Compound  System  Functional  Remark  Result
the reaction SiH3SiHSiH3* → SiH3SiH* + SiH3* on Sc/Si-terminated ScSi(010) (axes c < a < b)  -  r2SCAN+rVV10//rev-vdW-DF2  the same calculation in rev-vdW-DF2 missed its lab check  activation barrier from the adsorbed reactant 0.31 eV
N2(a) → 2 N(a) step on a Mo5Si3(110) slab with Si termination  -  RPBE//rev-vdW-DF2  -  activation barrier from the adsorbed reactant 1.66 eV; energy of the transition state relative to the gas-phase reactant 1.62 eV
Ru(CH2CHCHCH2)(CO)3* dissociation to Ru(CH2CHCHCH2)(CO)2* + CO* on CO-precovered Ru(0001) (7.5 CO nm⁻²)  1.59 nm² surface supercell  rev-vdW-DF2  this method missed its lab check on clean surfaces' barriers; the saddle has no imaginary mode on a rigid slab  activation barrier from the adsorbed reactant 0.03 eV; energy of the transition state relative to the gas-phase reactant -3.12 eV
the reaction dmap* → CH3N(CH3)CH2C(CH3)O* + H* on Al/Ni-terminated NiAl(110) precovered with 2.4 dmap per nm²  1.64 nm² cell, dmap: 1-dimethylamino-2-propoxide  RPBE//rev-vdW-DF2  the layer rearranges into a higher form than its reference, and a lower one may exist; the layer has a lower arrangement that the search missed  activation barrier from the adsorbed reactant 1.29 eV
reaction Si2Cl6* → 2 SiCl3* on Ni-terminated δ-Ni2Si(100) (axes b < a < c) precovered with 22.9 Ni per nm²  1.05 nm² surface supercell  rev-vdW-DF2  this method missed its lab check on clean surfaces' barriers; the path may rise further; only an estimate, as no saddle converged; further bonds break past the saddle  activation barrier from the adsorbed reactant 0.20 eV; energy of the transition state relative to the gas-phase reactant -1.00 eV
surface reaction CF3C(O)2CC(CF3)O_ads → CF3C(O)CC(CF3)O_ads + O_ads on single-crystal Rh(100)  -  RPBE//rev-vdW-DF2  -  activation barrier from the adsorbed reactant 0.17 eV
reaction Al(CH3)Br* → Al(CH3)* + Br* on Al-terminated D023-ZrAl3(110)  -  optB88-vdW//rev-vdW-DF2  the same calculation in rev-vdW-DF2 missed its lab check  activation barrier from the adsorbed reactant 0.07 eV
reaction Cu(hfac)(vtms)* → Cu(hfac)* + vtms* on Al-terminated θ-CuAl2(001) precovered with 1.6 CH3CH(CH2)CH3 per nm²  1.83 nm² cell, hfac: hexafluoroacetylacetonate, vtms: vinyltrimethylsilane, SiC5H12  optB88-vdW//rev-vdW-DF2  the same calculation in rev-vdW-DF2 missed its lab check on clean surfaces' barriers; the layer has a lower arrangement that the search missed; the barrier may be too high, as the path starts above the reactants' lowest state; the saddle has no imaginary mode on a rigid slab; the layer rearranges into a lower form than its reference  activation barrier from the adsorbed reactant 0.95 eV; energy of the transition state relative to the gas-phase reactant -3.14 eV
dissociation of adsorbed CH3CCHC(CH3)O into adsorbed CH3CCHCCH3 and O on the Co/Si-terminated CoSi2(110) surface  -  RPBE//rev-vdW-DF2  -  activation barrier from the adsorbed reactant 0.77 eV
the reaction SiH3CH3* → SiH2CH3* + H* on Si-terminated MnP-type RhSi(011) (axes b < a < c) precovered with 4.4 PF3 per nm²  1.58 nm² cell  RPBE//rev-vdW-DF2  the reactant is unbound in this method, so this means little  activation barrier from the adsorbed reactant 0.76 eV
the reaction HCOOH* → HCO* + OH* on Mo(110) precovered with 1.1 PhMe per nm²  1.75 nm² cell  r2SCAN+rVV10//rev-vdW-DF2  the same calculation in rev-vdW-DF2 missed its lab check on clean surfaces' barriers  activation barrier from the adsorbed reactant 0.33 eV; reverse activation barrier from the separately adsorbed products 1.92 eV
the reaction CH2OH* → CH2* + OH* on Si-terminated HfSi(210) (axes b < c < a)  -  rev-vdW-DF2  this method missed its lab check  activation barrier from the adsorbed reactant 0.37 eV
SiH3Cl* → SiH2Cl* + H* on the Si-terminated Mo3Si(110) surface with 3.7 PF3/nm² preadsorbed  1.35 nm² surface supercell  RPBE//rev-vdW-DF2  the layer rearranges into a higher form than its reference, and a lower one may exist; the reactant is unbound in this method, so this means little  activation barrier from the adsorbed reactant 0.28 eV
the reaction SiHCl3* → SiCl3* + H* on Co/Si-terminated CoSi(100) precovered with 1.9 (Cp) per nm²  1.56 nm² cell  RPBE//rev-vdW-DF2  the reactant is unbound in this method, so this means little  activation barrier from the adsorbed reactant 0.84 eV
dissociation of H2O* into OH* and H* on the Si-terminated NiSi2(111) surface precovered with 15.6 Si atoms/nm²  1.15 nm² surface supercell  optB88-vdW//rev-vdW-DF2  the same calculation in rev-vdW-DF2 missed its lab check on clean surfaces' barriers; the surface itself rearranges  activation barrier from the adsorbed reactant 0.29 eV; energy of the transition state relative to the gas-phase reactant 0.08 eV
the reaction CpH* → (Cp)* + H* on Pt(111)  -  RPBE//rev-vdW-DF2  -  activation barrier from the adsorbed reactant 0.89 eV; energy of the transition state relative to the gas-phase reactant 0.02 eV
decomposition of adsorbed Ta((CH3)3CNH2)(NH) to adsorbed Ta(NH) and (CH3)3CNH2 on the nitrogen-terminated (10-11) surface of ε-TaN  -  RPBE//rev-vdW-DF2  -  activation barrier from the adsorbed reactant 0.96 eV
surface reaction Ir(acac)(CO)2* -> Ir(CO)2* + acac* on the (111) surface of Ir precovered with 5.6 CO per nm²  1.61 nm² cell, acac: acetylacetonate  RPBE//rev-vdW-DF2  DFT didn't follow the whole path; the reactant is unbound in this method, so this means little  activation barrier from the adsorbed reactant 1.86 eV
reaction Cu(C2H4)* → Cu* + C2H4* on Al/Cu-terminated η2-CuAl(001) (axes b < c < a)  -  r2SCAN+rVV10//rev-vdW-DF2  the same calculation in rev-vdW-DF2 missed its lab check  activation barrier from the adsorbed reactant 0.90 eV
SiHN(CH3)2(ads) → SiN(CH3)2(ads) + H(ads) on tetragonal MoSi2(110) (Mo/Si termination)  -  rev-vdW-DF2  this method missed its lab check  activation barrier from the adsorbed reactant 0.12 eV
decomposition of adsorbed C5H5 to adsorbed cyclo[CCHCHCHCH] and adsorbed H over Si/Ti-terminated Ti5Si3(0001)  -  RPBE//rev-vdW-DF2  the program warned about an electronic state  activation barrier from the adsorbed reactant 0.85 eV
the reaction IrCl(CO)3* → IrCl(CO)2* + CO* on Al/Ir-terminated IrAl(110) precovered with 7.8 H per nm²  1.02 nm² cell  optB88-vdW//rev-vdW-DF2  the same calculation in rev-vdW-DF2 missed its lab check on clean surfaces' barriers; a bond is so stretched that an adsorbate may be little more than its pieces; an adsorbed state may be short-lived; the layer rearranges into a higher form than its reference, and a lower one may exist; further bonds break past the saddle  activation barrier from the adsorbed reactant 0.41 eV
reaction H2* → 2 H* on Ni/Si-terminated NiSi(111) precovered with 1.9 (EtCp) per nm²  1.54 nm² surface supercell  RPBE//rev-vdW-DF2  -  activation barrier from the adsorbed reactant 0.29 eV; reverse activation barrier from the separately adsorbed products 1.42 eV
reaction Zr(CH3)2(Cp)* → Zr(CH3)(Cp)* + CH3* on Si-terminated ZrSi2(021) (axes c < a < b)  -  rev-vdW-DF2  this method missed its lab check  activation barrier from the adsorbed reactant 0.13 eV
formation of MoP(PF3)3* and NH3* from Mo(NH3)P(PF3)3* on the Mo/N-terminated (001) facet of β-phase Mo2N  -  optB88-vdW//rev-vdW-DF2  the same calculation in rev-vdW-DF2 missed its lab check  activation barrier from the adsorbed reactant 0.18 eV
the reaction Al(CH2CHCH2)(C2H5)* → Al(CH2CHCH2)* + C2H5* on Al-terminated Ni2Al3(10-11)  -  optB88-vdW//rev-vdW-DF2  the same calculation in rev-vdW-DF2 missed its lab check; the saddle has no imaginary mode on a rigid slab; the barrier may be too low, as DFT didn't follow the whole path  activation barrier from the adsorbed reactant 0.83 eV
dissociation of adsorbed RuCl(CO)3 into adsorbed Ru(CO)3 and Cl on the Al/Ru-terminated RuAl(110) surface  -  r2SCAN+rVV10//rev-vdW-DF2  the same calculation in rev-vdW-DF2 missed its lab check; the slab's lower magnetic state isn't used  activation barrier from the adsorbed reactant 0.61 eV
the reaction cyclo[C(CH3)N(CH3)SiHN(CH3)]* → SiHN(C(CH3)(NCH3))(CH3)* on Co(0001)  -  optB88-vdW//rev-vdW-DF2  the same calculation in rev-vdW-DF2 missed its lab check; DFT didn't follow the whole path  activation barrier from the adsorbed reactant 0.27 eV
reaction Ti(CH3)Cl3* → Ti(CH3)Cl2* + Cl* on Al-terminated γ-TiAl(110) precovered with 17.5 Al per nm²  1.37 nm² surface supercell  r2SCAN+rVV10//rev-vdW-DF2  the same calculation in rev-vdW-DF2 missed its lab check on clean surfaces' barriers; the energy of spin polarization is rev-vdW-DF2's; DFT didn't follow the whole path; the slab's lower magnetic state isn't used  activation barrier from the adsorbed reactant 0.11 eV; energy of the transition state relative to the gas-phase reactant -0.29 eV